| Formula | Symmetry | Case | Functional | Remark | Result |
|---|---|---|---|---|---|
| FePtCu2 | #99 | neutral copper-site vacancy (VCu) (next to 8 Cu and 4 Pt), 32-atom supercell | PBEsol | - | mean density of states in a window of roughly ±0.4 eV centred on EF 0.688 states/eV per atom; spin polarization P close to the Fermi level -38.37 %; M_tot per cell 23.69 μB; maximum local spin moment 2.798 μB |
| Mn5Si3-type Zr5Si3 | #193 | - | r2SCAN+SOC | - | mean density of states in a window of roughly ±0.4 eV centred on EF 0.484 states/eV per atom |
| Rh3NiAl4 | #123 | iridium atom occupying a rhodium lattice site (IrRh) (14-fold site), substituted fraction x = 1/12 | rMS-RPBEl | - | mean density of states in a window of roughly ±0.4 eV centred on EF 0.347 states/eV per atom |
| HfTi2CrC4 | #2 | boron atom occupying a carbon lattice site (BC) (next to 2 Cr, 1 Hf and 3 Ti), substituted fraction x = 1/16 | HSE06 | - | mean density of states in a window of roughly ±0.4 eV centred on EF 0.171 states/eV per atom; spin polarization P close to the Fermi level 37.19 %; M_tot per cell 6.967 μB; maximum local spin moment 2.140 μB |
| Mo10Si5P | I422 | As substituting for Si (next to 8 Mo and 2 P), 1 in 15 | r2SCAN | - | mean density of states in a window of roughly ±0.4 eV centred on EF 0.686 states/eV per atom |
| AuAg | P-3m1 | neutral He interstitial, 36-atom cell | PBEsol | doubtful | mean density of states in a window of roughly ±0.4 eV centred on EF 0.324 states/eV per atom |
| Ti5MnIr6 | #10 | - | HSEsol | not the ground state | mean density of states in a window of roughly ±0.4 eV centred on EF 0.397 states/eV per atom; spin polarization P close to the Fermi level -11.86 %; maximum local spin moment 4.259 μB |
| Ba2LuWO6 | #225 | yttrium atom occupying a lutetium lattice site (YLu), substituted fraction x = 1/4 | HSE06 | - | mean density of states in a window of roughly ±0.4 eV centred on EF 0.262 states/eV per atom |
| Ta2Nb9 | C2/m | neutral Nb vacancy (site 4 of 5), 33-atom cell | PBEsol | - | mean density of states in a window of roughly ±0.4 eV centred on EF 1.317 states/eV per atom |
| Hf2TiN3 | #11 | carbon atom occupying a nitrogen lattice site (CN) (next to 5 Hf and 1 Ti), substituted fraction x = 1/12 | r2SCAN | - | mean density of states in a window of roughly ±0.4 eV centred on EF 0.344 states/eV per atom |
| Ta2Ti2Cu3 | #156 | - | WC | - | mean density of states in a window of roughly ±0.4 eV centred on EF 1.059 states/eV per atom |
| Nb2Ti3C5 | #166 | neutral titanium-site vacancy (VTi) (site 1 of 2), 40-atom supercell | HSE12s | doubtful: the cell's symmetry or starting geometry may have kept it from a lower structure | mean density of states in a window of roughly ±0.4 eV centred on EF 0.204 states/eV per atom |
| NaTi2O4 | #227 | - | BEEF-vdW | - | mean density of states in a window of roughly ±0.4 eV centred on EF 0.366 states/eV per atom |
| Mo2V2Se7Te | #8 | neutral selenium-site vacancy (v_Se) (site 6 of 7), 24-atom supercell | r2SCAN+rVV10 | doubtful | mean density of states in a window of roughly ±0.4 eV centred on EF 0.247 states/eV per atom; M_tot per cell 0.017 μB; maximum local spin moment 1.088 μB |
| VCrB2 | #38 | neutral vanadium-site vacancy (v_V), 28-atom supercell | rMS-RPBEl | - | mean density of states in a window of roughly ±0.4 eV centred on EF 0.402 states/eV per atom |
| Ir2Ni5Pt7Ag2 | #121 | - | PBEsol | doubtful | mean density of states in a window of roughly ±0.4 eV centred on EF 1.417 states/eV per atom; maximum local spin moment 0.385 μB |
| YNb2Al4 | #139 | - | LDA | doubtful: the average over energy may be far from the value at the Fermi level itself, and can even change the other way | mean density of states in a window of roughly ±0.4 eV centred on EF 0.618 states/eV per atom |
| Cr6N2AsP | #121 | - | PBEsol | doubtful | mean density of states in a window of roughly ±0.4 eV centred on EF 0.826 states/eV per atom; spin polarization P close to the Fermi level 8.46 %; isotropic shear modulus μ (Hill approximation) 130.8 GPa; Young's modulus (Voigt–Reuss–Hill average) 330.1 GPa; maximum zone-centre vibrational frequency of the computational cell 683.1 cm^-1; maximum local spin moment 1.117 μB |
| MgSc3Pt2 | #26 | zirconium atom occupying a scandium lattice site (ZrSc) (site 1 of 3), substituted fraction x = 1/12 | r2SCAN+SOC | - | mean density of states in a window of roughly ±0.4 eV centred on EF 0.730 states/eV per atom |
| Ba6Ga2O | #14 | lanthanum atom occupying a barium lattice site (LaBa) (site 1 of 3), substituted fraction x = 1/24 | PBEsol | - | mean density of states in a window of roughly ±0.4 eV centred on EF 0.902 states/eV per atom |
| ScCoP | #62 | neutral cobalt-site vacancy (VCo), 24-atom supercell | PBEsol | - | mean density of states in a window of roughly ±0.4 eV centred on EF 0.676 states/eV per atom; spin polarization P close to the Fermi level -2.90 %; M_tot per cell 1.752 μB; maximum local spin moment 0.342 μB |
| Ca2Ru2O7 | #141 | - | AM05 | - | mean density of states in a window of roughly ±0.4 eV centred on EF 0.678 states/eV per atom |
| Y6BSe3S2 | #12 | - | rev-vdW-DF2 | - | mean density of states in a window of roughly ±0.4 eV centred on EF 0.347 states/eV per atom |
| Pt2Zn3Ge2 | #194 | aluminum atom occupying a zinc lattice site (AlZn) (9-fold site), substituted fraction x = 1/18 | HSEsol | - | mean density of states in a window of roughly ±0.4 eV centred on EF 0.226 states/eV per atom |
| B2 CoAl | - | rhodium atom occupying a cobalt lattice site (RhCo), substituted fraction x = 1/16 | r2SCAN | - | mean density of states in a window of roughly ±0.4 eV centred on EF 0.429 states/eV per atom |
| Ti6VSb2 | #189 | neutral antimony-site vacancy (v_Sb), 27-atom supercell | HSE06 | - | mean density of states in a window of roughly ±0.4 eV centred on EF 0.733 states/eV per atom |
| LaRuPd2Al4 | #166 | neutral aluminum interstitial (Al_i), 32-atom supercell | optB88-vdW | - | mean density of states in a window of roughly ±0.4 eV centred on EF 0.426 states/eV per atom |
| Ba5Ca | #189 | - | BEEF-vdW | - | mean density of states in a window of roughly ±0.4 eV centred on EF 1.732 states/eV per atom |
| Ni7Si | Fm-3m | Ge substituting for Si, 1 in 4 | rVV10 | - | mean density of states in a window of roughly ±0.4 eV centred on EF 1.289 states/eV per atom; M_tot per cell 10.48 μB; maximum local spin moment 0.582 μB |
| Rh4Ni3Ge | #139 | - | PBEsol | - | mean density of states in a window of roughly ±0.4 eV centred on EF 1.376 states/eV per atom; spin polarization P close to the Fermi level -7.84 %; maximum local spin moment 0.462 μB |
| Np3Se4 | #220 | - | PBEsol | - | mean density of states in a window of roughly ±0.4 eV centred on EF 2.574 states/eV per atom; spin polarization P close to the Fermi level 95.74 %; maximum local spin moment 3.766 μB |
| D019 Ti3Sn | - | - | r2SCAN+SOC | - | mean density of states in a window of roughly ±0.4 eV centred on EF 1.115 states/eV per atom |